r2SCAN+SOC run on TiMoRuPt (#47) finished: enthalpy of formation = -0.43 eV atom⁻¹
HSE06 hybrid DFT run on ordered AlP0.25Sb0.75 (#160) finished: enthalpy of formation = -0.33 eV atom⁻¹